{"compound": "C12H7F4I2NO", "space_group": "P-1", "method": "r²SCAN+rVV10 shifted to the HSE06 gap", "direct-transition absorption onset at α = 1 × 10⁴ cm⁻¹ [eV]": 4.07, "calculated absorption onset energy minus bandgap [eV]": 0.03, "direct-transition absorption onset at α = 10 × 10⁴ cm⁻¹ [eV]": 4.12, "direct absorption coefficient at 589 nm [per μm]": 0.00, "theoretical maximum power conversion efficiency of a 0.5 μm thick solar cell from direct absorption [%]": 0.0}
{"compound": "I8MgV3", "space_group": "No. 12", "method": "r²SCAN+U+rVV10", "net spin moment [μB per atom]": 0.0}
{"compound": "GaInPd2Sr", "space_group": "No. 129", "method": "DFT-r2SCAN", "electronic DOS at the Fermi energy [per eV per atom]": 0.48}
{"compound": "Ni2ZnIn2", "space_group": "P-3m1", "method": "DFT-r2SCAN", "average interband dielectric loss factor ε″ over the 800–2500 nm band": 16}
{"compound": "SrCa5Se6", "space_group": "C2/m", "method": "r²SCAN with spin–orbit coupling", "spin-orbit split-off energy [eV]": 0.40, "hole-band spin splitting [meV]": 0.00, "valence-band spin-splitting strength αv [eV Å]": 0.00, "conduction-electron spin splitting [meV]": 0.00, "CB spin-splitting coefficient α [eV Å]": 0.00}
{"compound": "CTeZr3", "space_group": "No. 63", "method": "DFT-r2SCAN", "zirconium 4d occupation number per atom": 3.1, "Zr 4d-band center vs. EF (occupied states) [eV]": -2.53, "carbon 2p occupation number per atom": 3.3, "C 2p-band center vs. EF (occupied states) [eV]": -3.42, "tellurium 5s occupation number per atom": 1.6, "Te 5s-band center vs. EF (occupied states) [eV]": -13.23}
{"compound": "InRbSe3Yb", "space_group": "No. 63", "method": "r²SCAN+rVV10", "avg. Bader charge (Rb) [e]": 0.82, "avg. Bader charge (Yb) [e]": 1.55, "avg. Bader charge (In) [e]": 0.96, "avg. Bader charge (Se) [e]": -1.11}
{"compound": "ordered Sr1.5Ca1.5Ag2", "space_group": "No. 38", "method": "DFT-r2SCAN", "volume-normalized absorption cross section of a small nanosphere in water (400–700 nm) [μm²/μm³]": 49, "volume-normalized absorption cross section of a small nanosphere in water (700–1350 nm) [μm²/μm³]": 5.0}
{"compound": "AgTaP2O6(P2O7)", "space_group": "P212121", "method": "DFT-r2SCAN", "CBM effective mass [m_e]": 9.80}
{"compound": "Cu4PdS4", "space_group": "No. 121", "method": "DFT-r2SCAN", "Vzz(S) [×10²¹ V/m²]": 5.22, "EFG asymmetry parameter η at the S site": 0.35, "magnitude of CQ(S) [MHz]": 8.76, "highest zero-field quadrupole resonance frequency of the S nuclei [MHz]": 4.47}
{"compound": "ScMg4Zn7", "space_group": "P3m1", "method": "DFT-r2SCAN", "CIE 1976 lightness": 88, "CIE a*": 0.00, "yellowness (b*)": -1, "chroma C*": 1}
{"compound": "KVO2(HPO4)", "space_group": "Pbca", "method": "DFT-r2SCAN", "magnitude of CQ(V) [MHz]": 7.19, "highest zero-field quadrupole resonance frequency of the V nuclei [MHz]": 1.51, "Vzz(H) [×10²¹ V/m²]": 2.17, "EFG asymmetry parameter η at the H site": 0.13, "magnitude of CQ(H) [MHz]": 0.150, "highest zero-field quadrupole resonance frequency of the H nuclei [MHz]": 0.117}